First-principles data

Calculations on the reaction CH2C(C)CH* → CH2CC* + CH* on Ru(0001) with rev-vdW-DF2 (remark: not checked against measurements) yield a reaction energy (each species adsorbed separately) of -0.50 eV.